Simulation summary

formula & system & method & remark & result \\
\hline
the aqueous equilibrium [Ru(C6H5N3)(H2O)5]³⁺ ⇌ [Ru(C6H5N3)(OH)(H2O)4]²⁺ + H⁺ & ligand, in any protonation state: benzotriazole & r2SCAN-D4/SMD//B3LYP-D4 with 12 explicit outer waters & the same calculation in ωB97M-V/SMD missed its lab check; the method's mean absolute error on like measurements is 2.6 log units; a structure keeps a stray imaginary mode & acid dissociation constant (pKa) at 25 °C -4.7 \\
loss of H⁺ from the neutral complex [NbOF$_3$(H$_2$O)$_2$] to give [NbOF$_3$(OH)(H$_2$O)]⁻ in water & - & ωB97M-V/SMD//B3LYP-D4 with no outer waters and a literature proton hydration energy & this method missed its lab check; the method's mean absolute error on like measurements is 4.1 log units & acid dissociation constant (pKa) at 25 °C -1.0; standard Gibbs free energy of reaction at 25 °C -5.6 kJ/mol \\
loss of H⁺ from the neutral complex [TiF$_2$(OH)$_2$(H$_2$O)$_2$] to give [TiF$_2$(OH)$_3$(H$_2$O)]⁻ in water & - & DLPNO-CCSD(T)/CBS//B3LYP-D4 plus ωB97M-V/SMD solvation with no outer waters and a literature proton hydration energy & the same calculation in ωB97M-V/SMD missed its lab check; the method's mean absolute error on like measurements is 4.4 log units & acid dissociation constant (pKa) at 25 °C 8.1 \\
the aqueous equilibrium [PtCl3(H2O)]⁻ ⇌ [PtCl3(OH)]²⁻ + H⁺ & - & r2SCAN-D4/SMD//B3LYP-D4 with no outer waters and a literature proton hydration energy & the same calculation in ωB97M-V/SMD missed its lab check; the method's mean absolute error on like measurements is 4.0 log units & acid dissociation constant (pKa) at 25 °C 9.1 \\
ionization of [Co(C$_3$H$_4$N$_2$)(H$_2$O)$_5$]²⁺ in water to H⁺ and the conjugate base [Co(C$_3$H$_4$N$_2$)(OH)(H$_2$O)$_4$]⁺ & ligand, in any protonation state: imidazole & PBE0-D3(BJ)/SMD//B3LYP-D4 with no outer waters and a literature proton hydration energy & the same calculation in ωB97M-V/SMD missed its lab check; the method's mean absolute error on like measurements is 4.1 log units & acid dissociation constant (pKa) at 25 °C 12.2 \\
[Ce(OH)$_3$(H$_2$O)$_4$]⁺ = [Ce(OH)$_4$(H$_2$O)$_2$] + H$_2$O + H⁺ (aqueous) & - & r2SCAN-D4/SMD//B3LYP-D4 with no outer waters and a literature proton hydration energy & the same calculation in ωB97M-V/SMD missed its lab check; the method's mean absolute error on like measurements is 4.0 log units & acid dissociation constant (pKa) at 25 °C 6.5 \\
ionization of [Fe(NO$_3$)(H$_2$O)$_5$]²⁺ in water to H⁺ and the conjugate base [Fe(NO$_3$)(OH)(H$_2$O)$_4$]⁺ & ligand, in any protonation state: nitrate & PBE0-D3(BJ)/SMD//B3LYP-D4 with 12 explicit outer waters & the same calculation in ωB97M-V/SMD missed its lab check; the method's mean absolute error on like measurements is 2.2 log units & acid dissociation constant (pKa) at 25 °C 0.1 \\
H⁺ dissociation from C$_7$H$_6$NO$_4$⁺ (the conjugate acid of C$_7$H$_5$NO$_4$) in aqueous medium & ligand, in any protonation state: dipicolinate & PBE0-D3(BJ)/SMD//B3LYP-D4 with 12 explicit outer waters & the method's mean absolute error on like measurements is 1.6 log units & acid dissociation constant (pKa) at 25 °C -0.8 \\
reaction [ZnCl$_3$(H$_2$O)]⁻(aq) ⇌ [ZnCl$_3$(OH)]²⁻(aq) + H⁺(aq) & - & PBE0-D3(BJ)/SMD//B3LYP-D4 with no outer waters and a literature proton hydration energy & the same calculation in ωB97M-V/SMD missed its lab check; the method's mean absolute error on like measurements is 4.1 log units & acid dissociation constant (pKa) at 25 °C 13.9 \\
H⁺ dissociation from C$_5$H$_{10}$NO$_2$⁺ (the conjugate acid of C$_5$H$_9$NO$_2$) in aqueous medium & ligand, in any protonation state: L-prolinate & PBE0-D3(BJ)/SMD//B3LYP-D4 with no outer waters and a literature proton hydration energy & the same calculation in ωB97M-V/SMD missed its lab check; the method's mean absolute error on like measurements is 3.8 log units & acid dissociation constant (pKa) at 25 °C 2.7 \\
the aqueous equilibrium [Au(OH)2(H2O)2]⁺ ⇌ [Au(OH)3(H2O)] + H⁺ & - & ωB97M-V/SMD//B3LYP-D4 with no outer waters and a literature proton hydration energy & this method missed its lab check; the method's mean absolute error on like measurements is 4.1 log units & acid dissociation constant (pKa) at 25 °C -3.5; standard Gibbs free energy of reaction at 25 °C -19.9 kJ/mol \\
loss of H⁺ from [CoF$_2$(H$_2$O)$_4$]⁺ to give [CoF$_2$(OH)(H$_2$O)$_3$] in water & - & ωB97M-V/C-PCM//B3LYP-D4 with no outer waters and a literature proton hydration energy & the same calculation in ωB97M-V/SMD missed its lab check; a closed shell was kept, though an open one is lower & acid dissociation constant (pKa) at 25 °C -0.8 \\
dissociation of C$_2$HF$_3$O$_2$ into H⁺ and C$_2$F$_3$O$_2$⁻ in aqueous solution & ligand, in any protonation state: trifluoroacetate & ωB97M-V/C-PCM//B3LYP-D4 with no outer waters and a literature proton hydration energy & the same calculation in ωB97M-V/SMD missed its lab check & acid dissociation constant (pKa) at 25 °C -1.7 \\
aqueous equilibrium [MoO(O2)2(OH)(H2O)]⁻ ⇌ [MoO2(O2)2]²⁻ + H2O + H⁺ & ligand, in any protonation state: peroxide & r2SCAN-D4/SMD//B3LYP-D4 with 12 explicit outer waters & the same calculation in ωB97M-V/SMD missed its lab check; the method's mean absolute error on like measurements is 2.6 log units & acid dissociation constant (pKa) at 25 °C 5.5 \\
the aqueous equilibrium [Pt(OH)2(H2O)2] ⇌ [Pt(OH)3(H2O)]⁻ + H⁺ & - & ωB97M-V/SMD//B3LYP-D4 with 12 explicit outer waters & this method missed its lab check; the method's mean absolute error on like measurements is 1.6 log units & acid dissociation constant (pKa) at 25 °C 8.1; standard Gibbs free energy of reaction at 25 °C 46.1 kJ/mol \\
loss of H⁺ from the neutral complex [Si(C$_3$H$_3$O$_4$)(OH)$_3$] to give [Si(C$_3$H$_2$O$_4$)(OH)$_3$]⁻ in water & ligand, in any protonation state: malonate & DLPNO-CCSD(T)/CBS//B3LYP-D4 plus ωB97M-V/SMD solvation with no outer waters and a literature proton hydration energy & the same calculation in ωB97M-V/SMD missed its lab check; the method's mean absolute error on like measurements is 4.4 log units & acid dissociation constant (pKa) at 25 °C 4.3 \\
acid ionization of [Au(NH$_3$)(H$_2$O)$_3$]³⁺ in water to H⁺ and the conjugate base [Au(NH$_3$)(OH)(H$_2$O)$_2$]²⁺ & - & PBE0-D3(BJ)/SMD//B3LYP-D4 with no outer waters and a literature proton hydration energy & the same calculation in ωB97M-V/SMD missed its lab check; the method's mean absolute error on like measurements is 4.1 log units & acid dissociation constant (pKa) at 25 °C -15.2 \\
ionization of [RuO(H$_2$O)$_5$]²⁺ in water to H⁺ and the conjugate base [Ru(OH)$_3$(H$_2$O)$_3$]⁺ & - & r2SCAN-D4/SMD//B3LYP-D4 with 12 explicit outer waters & the same calculation in ωB97M-V/SMD missed its lab check; the method's mean absolute error on like measurements is 2.6 log units & acid dissociation constant (pKa) at 25 °C -2.8 \\
reaction [SbF(OH)$_5$]⁻(aq) ⇌ [SbOF(OH)$_4$]²⁻(aq) + H⁺(aq) & - & r2SCAN-D4/SMD//B3LYP-D4 with 12 explicit outer waters & the same calculation in ωB97M-V/SMD missed its lab check; the method's mean absolute error on like measurements is 2.6 log units & acid dissociation constant (pKa) at 25 °C 9.9 \\
the aqueous equilibrium [NbO(OH)(H2O)4]²⁺ ⇌ [NbO(OH)2(H2O)3]⁺ + H⁺ & - & r2SCAN-D4/SMD//B3LYP-D4 with 12 explicit outer waters & the same calculation in ωB97M-V/SMD missed its lab check; the method's mean absolute error on like measurements is 2.6 log units & acid dissociation constant (pKa) at 25 °C -1.4 \\
dissociation of [Zn(NH$_3$)$_2$(H$_2$O)$_4$]²⁺ into [Zn(NH$_3$)$_2$(OH)(H$_2$O)$_2$]⁺, H$_2$O and H⁺ in water & - & r2SCAN-D4/SMD//B3LYP-D4 with no outer waters and a literature proton hydration energy & the same calculation in ωB97M-V/SMD missed its lab check; the method's mean absolute error on like measurements is 4.0 log units & acid dissociation constant (pKa) at 25 °C 7.2 \\
[Sb(OH)$_2$(H$_2$O)$_2$]⁺ = [Sb(OH)$_3$] + H$_2$O + H⁺ (aqueous) & - & LC-ωPBE-D3(BJ)/SMD//B3LYP-D4 with no outer waters and a literature proton hydration energy & the same calculation in ωB97M-V/SMD missed its lab check; the method's mean absolute error on like measurements is 4.1 log units & acid dissociation constant (pKa) at 25 °C -2.9 \\
loss of H⁺ from [Al(C$_6$H$_4$O$_2$)(H$_2$O)$_4$]⁺ to give [Al(C$_6$H$_4$O$_2$)(OH)(H$_2$O)$_3$] in water & ligand, in any protonation state: catecholate & ωB97M-V/SMD//B3LYP-D4 with 12 explicit outer waters & this method missed its lab check; the method's mean absolute error on like measurements is 1.6 log units & acid dissociation constant (pKa) at 25 °C 4.8; standard Gibbs free energy of reaction at 25 °C 27.4 kJ/mol \\
[Al(C$_{10}$H$_{12}$N$_2$O$_8$)]⁻ + H$_2$O = [Al(C$_{10}$H$_{12}$N$_2$O$_8$)(OH)]²⁻ + H⁺ (aqueous) & ligand, in any protonation state: ethylenediaminetetraacetate & PBE0-D3(BJ)/SMD//B3LYP-D4 with no outer waters and a literature proton hydration energy & the same calculation in ωB97M-V/SMD missed its lab check; the method's mean absolute error on like measurements is 4.1 log units & acid dissociation constant (pKa) at 25 °C 14.5 \\
the aqueous equilibrium [VO2Cl(H2O)3] ⇌ [VO2Cl(OH)]⁻ + 2 H2O + H⁺ & - & r2SCAN-D4/SMD//B3LYP-D4 with 12 explicit outer waters & the same calculation in ωB97M-V/SMD missed its lab check; the method's mean absolute error on like measurements is 2.6 log units & acid dissociation constant (pKa) at 25 °C -4.5 \\
dissociation of [Cu(C$_2$H$_7$NO)(H$_2$O)$_4$]²⁺ into [Cu(C$_2$H$_7$NO)(OH)(H$_2$O)$_2$]⁺, H$_2$O and H⁺ in water & ligand, in any protonation state: ethanolamine & PBE0-D3(BJ)/SMD//B3LYP-D4 with 12 explicit outer waters & the same calculation in ωB97M-V/SMD missed its lab check; the method's mean absolute error on like measurements is 2.2 log units & acid dissociation constant (pKa) at 25 °C 4.2 \\
the aqueous equilibrium [FeF3(H2O)2]⁻ ⇌ [FeF3(OH)]²⁻ + H2O + H⁺ & - & r2SCAN-D4/SMD//B3LYP-D4 with no outer waters and a literature proton hydration energy & the same calculation in ωB97M-V/SMD missed its lab check; the method's mean absolute error on like measurements is 4.0 log units & acid dissociation constant (pKa) at 25 °C 13.0 \\
the aqueous equilibrium [Ru(C6H6O7)(H2O)4]⁺ ⇌ [Ru(C6H5O7)(H2O)3] + H2O + H⁺ & ligand, in any protonation state: citrate & LC-ωPBE-D3(BJ)/SMD//B3LYP-D4 with no outer waters and a literature proton hydration energy & the same calculation in ωB97M-V/SMD missed its lab check; the method's mean absolute error on like measurements is 4.1 log units & acid dissociation constant (pKa) at 25 °C -3.7 \\
acid ionization of [Ga(NH$_3$)$_3$(H$_2$O)$_3$]³⁺ in water to H⁺ and the conjugate base [Ga(NH$_3$)$_3$(OH)(H$_2$O)$_2$]²⁺ & - & DLPNO-CCSD(T)/CBS//B3LYP-D4 plus ωB97M-V/SMD solvation with no outer waters and a literature proton hydration energy & the same calculation in ωB97M-V/SMD missed its lab check; the method's mean absolute error on like measurements is 4.4 log units & acid dissociation constant (pKa) at 25 °C -1.0 \\
the aqueous equilibrium [WO(OH)3(H2O)2] ⇌ [WO(OH)4(H2O)]⁻ + H⁺ & - & r2SCAN-D4/SMD//B3LYP-D4 with no outer waters and a literature proton hydration energy & the same calculation in ωB97M-V/SMD missed its lab check; the method's mean absolute error on like measurements is 4.0 log units & acid dissociation constant (pKa) at 25 °C 3.3 \\
acid dissociation [VOCl$_2$(OH)(H$_2$O)$_2$] ⇌ [VO$_2$Cl$_2$]⁻ + H⁺ + 2 H$_2$O in water & - & LC-ωPBE-D3(BJ)/SMD//B3LYP-D4 with no outer waters and a literature proton hydration energy & the same calculation in ωB97M-V/SMD missed its lab check; the method's mean absolute error on like measurements is 4.1 log units & acid dissociation constant (pKa) at 25 °C -8.4 \\
reaction [MoO$_2$(C$_6$H$_6$O$_7$)(OH)]⁻(aq) ⇌ [MoO$_2$(C$_6$H$_5$O$_7$)(OH)]²⁻(aq) + H⁺(aq) & ligand, in any protonation state: citrate & PBE0-D3(BJ)/SMD//B3LYP-D4 with no outer waters and a literature proton hydration energy & the same calculation in ωB97M-V/SMD missed its lab check; the method's mean absolute error on like measurements is 4.1 log units & acid dissociation constant (pKa) at 25 °C 3.7 \\